DFT results

monoclinic Al2Se3 in Cc was studied in DFT-r2SCAN, where its electronic dielectric constant used for the polaron calculation equals 5.34, its static dielectric constant ε0 in the Fröhlich polaron model equals 8.4 and its average LO phonon energy equals 34 meV. Within DFT-r2SCAN, rhombohedral Al4C3 in R-3m is found to have an electronic dielectric constant used for the polaron calculation of 7.24, a static dielectric constant ε0 in the Fröhlich polaron model of 15.9 and an average LO phonon energy of 86 meV. orthorhombic KP in P2_12_12_1 was studied in DFT-r2SCAN, where its electronic dielectric constant used for the polaron calculation equals 5.69, its static dielectric constant ε0 in the Fröhlich polaron model equals 9.6 and its average LO phonon energy equals 19 meV.